Calculated properties

formula  system  theory  remark  result
reaction in which aqueous acid, as H3O⁺, hydrolyzes the Ge–N bond of a GeF3-NHGe(OH)3 cluster mimicking an oxidized germanium nitride surface  3 further explicit waters, etchant at 1 mol/L, associative path  r²SCAN-D4/SMD//B3LYP-D4  this method missed its lab check; probably too high, as the hydronium must stay beside the bond  free energy ΔG of the fourth reaction intermediate referenced to infinitely separated reactants (adduct, 25 °C) -54.9 kJ/mol; relative Gibbs energy of transition state 5 (Ge–N scission, 25 °C, separated reactants = 0) 1.8 kJ/mol; product-complex free energy at 25 °C, referenced to the free reactants -52.4 kJ/mol
aqueous Si–N cleavage of the SiF3-NHSiF3 cluster model of SiN_x with water as the reactant and H3PO4 as the promoter  3 further explicit waters, etchant at 1 mol/L, associative path  PBE0-D3(BJ)/SMD//B3LYP-D4  this method missed its lab check  free energy ΔG of the fourth reaction intermediate referenced to infinitely separated reactants (adduct, 25 °C) -6.3 kJ/mol; G_rel(TS5), separated-reactant reference, Si–O cleavage and H transfer, 25 °C 27.8 kJ/mol; ΔG for forming the fifth intermediate, an adduct, from the separate reactants at 25 °C 8.0 kJ/mol; TS6 Gibbs energy vs. free reactants (Si-N bond rupture, 25 °C) 10.5 kJ/mol; product-complex free energy at 25 °C, referenced to the free reactants -23.6 kJ/mol
Si–N bond cleavage in Si(NH2)2(OH)-NHSiH3 (silicon nitride cluster model) via acid hydrolysis with aqueous H3O⁺  4 further explicit waters, etchant at 1 mol/L, associative path  ωB97M-V/C-PCM//B3LYP-D4  this method missed its lab check  free energy ΔG of the fourth reaction intermediate referenced to infinitely separated reactants (adduct, 25 °C) -32.7 kJ/mol; Gibbs free energy change from the isolated reactants to the fifth transition state, which involves 3 hydrogen transfers, at 25 °C -3.4 kJ/mol; ΔG for forming the fifth intermediate, an adduct, from the separate reactants at 25 °C -73.9 kJ/mol; TS6 Gibbs energy vs. free reactants (Si-N bond rupture, 25 °C) -45.4 kJ/mol; product-complex free energy at 25 °C, referenced to the free reactants -114.3 kJ/mol
SiF3-NHSiH3 + H3PO4 reaction in water (Si–N bond breaking, silicon nitride cluster model)  4 further explicit waters, etchant at 1 mol/L, associative path  ωB97M-V/SMD//B3LYP-D4  this method missed its lab check  free energy ΔG of the fourth reaction intermediate referenced to infinitely separated reactants (adduct, 25 °C) -29.0 kJ/mol; relative Gibbs energy of transition state 5 (Si–N scission, 25 °C, separated reactants = 0) 8.0 kJ/mol; product-complex free energy at 25 °C, referenced to the free reactants -44.7 kJ/mol